| compound | case | method | isotropic ¹⁴N hyperfine coupling a [MHz] | axial ¹⁴N hyperfine coupling b (A∥ = a + 2b) [MHz] | quadrupole coupling eQVzz/h of ¹⁴N [MHz] | net spin on the atom (in its Voronoi cell) [electrons] |
|---|---|---|---|---|---|---|
| aluminum nitride (AlN) | Ca–Ca complex (CaAl–CaAl), charge -1, spin 1/2, about Cs symmetry, nucleus: N with 4 Al at 1.87 to 1.91 Å, 2.83 Å from the atom with the most spin, mean of 2 alike | DD-PBE0 on HSE06 geometries | 3.87 | 2.55 | 0.20 | 0.043 |